clean Si(001)-2×1, with its top layer of Ge, reaction In (adatom) + Ge (top layer) → In (top layer) + Ge (adatom) (an adatom's exchange into the top layer), 2.36 nm² cell by RPBE//r²SCAN+rVV10 (remark: not checked against measurements) -> reaction energy 1.03 eV, reaction energy (to the product, at the best site found) 0.76 eV
hydroxylated α-quartz SiO2(0001) surface with a geminal silanol density of 9.7 OH/nm², etch step (*O)2SiF2 + HF(g) + HF(g) → (*O)SiF3 + *OH + HF(g) (HF breaking the Si-O back bond, with a second HF as the proton's relay), simulation cell with a 1.44 nm² cross-section parallel to the surface by ωB97M-V//r²SCAN+rVV10 with a CCSD(T) cluster correction (remark: r2SCAN+rVV10 missed its lab check on barriers; a higher saddle may lie on the way; the saddle covers only a later part of the step; the saddle covers only part of the step) -> reverse barrier (from the adsorbed products) 0.79 eV
reaction between surface-bound Al(C2H5) and H that leaves Al and C2H6 adsorbed on an Al3Ta(110) surface terminated by aluminum by optB88-vdW//rev-vdW-DF2 (remark: this method puts whole depositions too far uphill) -> reaction energy (each species adsorbed separately) -0.64 eV
A15 Nb3Pt (Pm-3n, #223), relaxed using the r2SCAN functional by hybrid DFT (HSE06) (remark: the lattice has imaginary phonons at 295 K in one or more functionals) -> product ρλ of resistivity and mean free path (constant mean free path) 14.7 ×10⁻¹⁶ Ω m²
β-phase Si3N4(0001) with 6.0 nm⁻² OH and 6.0 nm⁻² NH, with 0.7 nm⁻² OH exchanged for F, simulation cell with a 1.50 nm² cross-section parallel to the surface by HSE06//r²SCAN+rVV10 (remark: the starting surface has a lower form) -> highest occupied level of the slab's upper half (relative to vacuum) -7.39 eV, lowest unoccupied level of the slab's upper half (relative to vacuum) -1.24 eV
Mg on In's site with added H near the interface of amorphous Al2O3 on amorphous In3GaZn2O8, 2.4 Å into the amorphous In3GaZn2O8 from interface 1 by DFT (r2SCAN) (remark: one site in one model; not checked against measurements) -> binding energy (positive if bound) relative to a free H atom (charge 0 before and after) 5.04 eV, binding energy (positive if bound) relative to a free H atom (Fermi level at mid-gap of amorphous In3GaZn2O8) 4.74 eV, binding energy (positive if bound) relative to a free H atom (Fermi level at the CBM of amorphous In3GaZn2O8) 4.15 eV
a free-standing (011) film of 8 cation layers cut from polar orthorhombic (Pca21) HfO2, polar axis c, with 3 HF taken up on each face per 37 Å² cell by r²SCAN+rVV10 (remark: not checked against measurements) -> energy of the crystal that it was cut from relative to the bulk monoclinic (P21/c) phase 44.8 meV per cation
Al_i in amorphous Zr61Ni39, geometry-optimized from the largest cavities, site average by PBEsol on r²SCAN geometries (remark: not checked against measurements; a learned potential made the glass; other atoms move most in some hops) -> solution energy at the easiest hop's saddle (against bulk Al) 0.36 eV
4H-SiC, oxygen-boron pair (O_C–B_Si), 4H polytype, charge 0, spin 1/2, on the hexagonal site of C and the quasi-cubic site of Si, about Cs symmetry, nucleus: Si with 4 C at 1.88 to 1.92 Å, 2.63 Å from the atom with the most spin by hybrid DFT (HSE06) (remark: the isotropic part lacks core polarization) -> isotropic ²⁹Si hyperfine coupling a -10.2 MHz, axial ²⁹Si hyperfine coupling b (A∥ = a + 2b) -2.47 MHz
AlAs, lithium interstitial (Li_i), dopant-favourable growth limit, μ_Li − μ_Li(elemental) = -0.69 eV by r²SCAN with HSE06 band edges (remark: a lower state may be missing; not checked against measurements) -> formation energy with Fermi level at valence band top (charge +1) -0.86 eV, formation energy with Fermi level in mid gap 0.19 eV
TaRhP (Pnma), r2SCAN structure, axes b < a < c by hybrid DFT (HSE06) -> product ρλ of resistivity and mean free path (constant mean free path, along a) 17.3 ×10⁻¹⁶ Ω m², product ρλ of resistivity and mean free path (constant mean free path, along b) 15.9 ×10⁻¹⁶ Ω m², product ρλ of resistivity and mean free path (constant mean free path, along c) 16.5 ×10⁻¹⁶ Ω m², product ρλ of resistivity and mean free path (constant mean free path, from the conductivity's mean over directions) 16.6 ×10⁻¹⁶ Ω m²
an isolated pair of neutral Al and Kr atoms, lowest electronic state found, relative to the separate atoms by scalar-relativistic CCSD(T) (remark: not checked against measurements) -> interaction energy (0.7 Å apart) 333.1 eV, interaction energy (0.8 Å apart) 210.5 eV, interaction energy (0.9 Å apart) 140.9 eV, interaction energy (1 Å apart) 98.04 eV, interaction energy (1.1 Å apart) 69.14 eV, interaction energy (1.2 Å apart) 48.59 eV
W (Im-3m), interstitial O, most stable site, O next to 4 W, O taken from O2 gas by r²SCAN+rVV10 on rescaled r²SCAN geometries (remark: the same calculation in r2SCAN missed its lab check on heats of solution) -> solution energy (without zero-point energy) 0.81 eV, solution energy (with zero-point energy from r2SCAN) 0.87 eV
gaseous RuCpMe(CO)2, name: dicarbonyl(cyclopentadienyl)(methyl)ruthenium by binary-encounter-Bethe (BEB) theory on Hartree-Fock orbitals with an ωB97M-V threshold (remark: not checked against measurements; Hartree-Fock's electronic state may differ from DFT's) -> peak total electron-impact ionization cross section 23.2 Å², electron energy at the peak of the ionization cross section 82 eV
wurtzite AlN with Ca on 2.08% of the cation sites and O on 2.08% of the anion sites, 0 GPa, Al47CaN47O quasirandom supercell, single configuration by r²SCAN+rVV10 (remark: the same calculation in HSE06 missed its lab check) -> calculated band gap (counting any defect levels) 4.45 eV
InGaZnO4 (amorphous, low density, 4.75 g/cm³), Ga atom (bonded to 4 O; 1.93 Å from the defect) at an O vacancy holding one H (charge +1; as H on metal; the missing O was bonded to 2 In and 1 Ga; nearest metals Ga at 1.9 Å, In at 2.4 Å, In at 2.9 Å, Zn at 3.3 Å and Zn at 4.0 Å) by LAK on r²SCAN geometries (remark: such values missed their lab check; a learned potential made the glass) -> quadrupole coupling C_Q of ⁷¹Ga 20.6 MHz